{"compound": "a bilayer of GaSe-type GaInTe2 (Te-In-Ga-Te from the bottom) on GaSe-type GaInTe2 (Te-Ga-In-Te from the bottom) in AbbA CbbC stacking", "system": "sites lettered from the bottom, anions in capitals", "method": "rev-vdW-DF2", "remark": "not checked against measurements; sensitive to the choice of valence shells", "energy vs. the AbbA BaaB stacking [meV per unit cell]": -2.82, "vertical distance between the nearest atomic planes of adjacent layers [Å]": 3.245}